Simulation summary

Formula; Symmetry; System; Theory; Result
CaZnAgIn; F4̄3m, cubic; -; PET-OMAD-S (machine-learned potential); bulk modulus B0 55 GPa
ScInAl₂N₄; P2/m, monoclinic; -; r2SCAN meta-GGA; formation enthalpy -1.16 eV per atom
BaAg₂Se₂; I4₁/amd, tetragonal; -; HSE06 hybrid DFT; "crystallographic density Dx 5.623 g/cc; mean distance to the closest neighbouring atom 2.648 Å; a-axis length 6.647 Å; c lattice constant 13.66 Å; Se-site bond length averaged over the 2 nearest neighbours 2.495 Å"
ZnAlSbTe; R3m, rhombohedral; -; PET-OMat-S (machine-learned potential); "elastic constant C44 23.31 GPa; νH 0.262; longitudinal sound speed in the polycrystalline material 4.106 km/s; S-wave velocity of the polycrystalline material 2.330 km/s; elastic Debye temperature θD 248.5 K"
Mg₂La₂Pd; I4/mmm, tetragonal; -; DFT (PBEsol); bulk modulus B0 45 GPa
CdAlPSe; R3m, rhombohedral; -; DFT (PBEsol); long-wavelength refractive index n∞ averaged over polarisation directions 2.833
SrCdS₂O₈; P3̄m1, trigonal; -; RS-DDH; computed minimum direct band gap 8.246 eV
InGaAl₂N₄; R3̄m, rhombohedral; under biaxial strain of +2% in the (0001) plane, other dimensions fixed; HSE06 hybrid DFT; computed bandgap energy 3.02 eV